Ti-Ta-Mn compound TiTaMn (space group I4mm) by DFT (PBEsol) → mean atomic volume 14.5 Å^3/atom
Mg-Sc-Zr-Ti compound Mg6Sc6ZrTi2 (space group Fmmm) by r2SCAN meta-GGA → mean atomic volume 22.5 Å^3/atom
K2SCl6 (space group Fm-3m) by PET-MAD-S 1.6+D3(BJ) (machine-learned potential) → mean atomic volume 24.6 Å^3/atom
ordered CsNa0.5Li0.5Te (space group P-4m2) by DFT-LDA → mean atomic volume 34.7 Å^3/atom